Measurements on unstrained GaP (F-43m) find a longitudinal speed of sound of 6.32 km/s (298 K) and a transverse speed of sound of 3.75 km/s. Measurements on unstrained GaP (zincblende, F-43m) find a Debye temperature of 450 K. At the MACE-MPA-0 (machine-learned potential) level, GaP (F-43m) (on the lattice of GaAs) shows an isotropic aggregate V_P of 5.062 km/s, a transverse elastic wave velocity in the polycrystal of 3.200 km/s and a Θ_D (elastic) of 365.3 K.
At the PET-OMat-S (machine-learned potential) level, TiTaMoAl (F-43m) shows an isotropic aggregate V_P of 4.973 km/s, a transverse elastic wave velocity in the polycrystal of 2.136 km/s and a Θ_D (elastic) of 282.3 K.
Experimentally, SrTiO3 (perovskite, Pm-3m) has a longitudinal speed of sound of 8.03 km/s (isotropic aggregate value). Experimentally, unstrained SrTiO3 (perovskite structure, Pm-3m) has a transverse speed of sound of 4.78 km/s (polycrystal). Experimentally, unstrained SrTiO3 (perovskite, Pm-3m) has a Debye temperature of 689.6 K (298 K, from elastic constants, from room-temperature elastic constants). At the SevenNet-l3i5 (machine-learned potential) level, SrTiO3 (strontium titanium oxide) (Pm-3m, #221) (cell parameters taken from SrMnO3) shows an isotropic aggregate V_P of 8.312 km/s, a transverse elastic wave velocity in the polycrystal of 4.593 km/s and a Θ_D (elastic) of 672.1 K.
According to PET-MAD-S 1.6 (machine-learned potential), BiNb6Sb (Pm-3, #200) has an isotropic aggregate V_P of 5.127 km/s, a transverse elastic wave velocity in the polycrystal of 2.888 km/s and a Θ_D (elastic) of 359.4 K.